Within r2SCAN, an O atom (bonded to 2 In, 1 Ga and 1 Zn at 1.93 to 2.26 Å) in reduced-density amorphous InGaZnO4 (ρ = 5.24 g cm⁻³) (sample 5, generated by quenching, no defect introduced) (remark: such values missed their lab check; a learned potential made the glass) is found to have a nuclear quadrupole coupling constant C_Q of ¹⁷O of 2.41 MHz and an EFG asymmetry parameter η of 0.63.